Calculated properties

At the DFT (r2SCAN) level, tetragonal IrPt (I4₁/amd, #141) shows a density of states within about 0.2 eV of the Fermi level of 1.025 states/eV per atom and a mean Fermi velocity of 4.869 10⁵ m/s.